Computed values

We ran r²SCAN on a Zn atom (bonded to 4 O; 2.88 Å from the defect) at interstitial H (charge +1; as a hydroxyl; nearest metals Ga at 2.4 Å, Ga at 2.6 Å, Zn at 2.7 Å, Zn at 2.9 Å and In at 3.2 Å) in low-density non-crystalline InGaZnO4 (mass density 4.75 g/cm³) (remark: such values missed their lab check; a learned potential made the glass) and found that its nuclear quadrupole coupling constant C_Q of ⁶⁷Zn is -25.7 MHz and its EFG asymmetry parameter η is 0.69.